Simulation summary

Within MACE-MPA-0 (machine-learned potential), As$_2$Sc$_2$Se$_2$Zr (Pmmm, no. 47) is found to have a Hill-averaged shear modulus G$_H$ of 46.17 GPa, an aggregate Young's modulus Y (VRH) of 115.1 GPa, an ω$_{max}$(Γ) of the simulation cell of 246.1 cm⁻¹, a Poisson's ratio (Voigt–Reuss–Hill average) of 0.247, a polycrystalline longitudinal elastic wave velocity v$_l$ of 5.176 km/s and an aggregate shear-wave velocity V$_S$ of 3.001 km/s. Within PBEsol, Cd$_2$SSe$_2$TeZn$_2$ (R3m, no. 160) (periodic 1/1 multilayer) is found to have a ρ of 5.410 g/cm^3, a mean nearest-neighbour (NN) spacing of 2.489 Å, a lattice constant a of 4.174 Å, a cell length c of 41.08 Å, an average bond length from Te to its 4 closest atoms of 2.638 Å and an average bond length from S to its 4 closest atoms of 2.491 Å. Ag$_3$Au$_3$Li$_2$ (P$\bar{6}$m2, no. 187) (periodic 1/1 multilayer) was studied in PET-MAD-S 1.6 (machine-learned potential), where its Hill-averaged shear modulus G$_H$ equals 21.09 GPa, its aggregate Young's modulus Y (VRH) equals 58.43 GPa, its ω$_{max}$(Γ) of the simulation cell equals 304.3 cm⁻¹, its Poisson's ratio (Voigt–Reuss–Hill average) equals 0.385, its polycrystalline longitudinal elastic wave velocity v$_l$ equals 3.107 km/s and its aggregate shear-wave velocity V$_S$ equals 1.344 km/s. Within rev-vdW-DF2, a free-standing 2D crystal of BrGeI (two monolayers in the same orientation, iodine above germanium) is found to have a lattice constant a of 4.130 Å, a mean nearest-neighbour (NN) spacing of 2.899 Å, a z$_{max}$ − z$_{min}$ of the atomic positions of 10.05 Å and an interlayer separation d (center to center) of 6.670 Å. Within PBEsol, Cl$_6$Cs$_2$PbSn (P4/mmm, no. 123) (periodic 2/2 multilayer) is found to have a ΔH$_f$ of -1.51 eV/atom. Within PBE, CoGeNiSi (P2$_1$/m, no. 11) (periodic 1/1 multilayer) is found to have a near-Fermi-level density of states (DOS, window half-width ≈ 0.4 eV) of 0.441 states/eV per atom. A sheet of Bi2Se2Te (two layers, parallel, Se over Te) was studied in r²SCAN+D3(BJ), where its computed band gap equals 1.09 eV. Within PBE+D3(BJ), ZrSnSSe3 (P3m1) (1 + 1 superlattice) is found to have a directional harmonic mean hole mass ⟨1/m$_h$*⟩⁻¹ of 0.510 m₀. Within GW (G0W0@PBE), Ge$_2$SSeSn$_2$Te$_2$ (Pm, no. 6) (periodic 2/2 multilayer) is found to have a computed band gap of 0.62 eV. HfTiWMoSi4 (Pmm2) (1 + 1 superlattice) was studied in PBEsol, where its ρ equals 8.528 g/cm^3, its mean nearest-neighbour (NN) spacing equals 2.605 Å, its lattice constant a equals 3.099 Å, its b-axis length equals 8.110 Å, its cell length c equals 4.792 Å and its average bond length from Ti to its 12 closest atoms equals 2.786 Å. Within LAK, Mo$_2$SSe$_2$Te (R3m, no. 160) (periodic 2/2 multilayer) (remark: doubtful: it includes the strain energy of another functional's geometry) is found to have a ΔH$_f$ of -0.54 eV/atom. Within revTPSS, CoTa$_2$W (Fm$\bar{3}$m, no. 225) is found to have a computed band gap of 0.00 eV.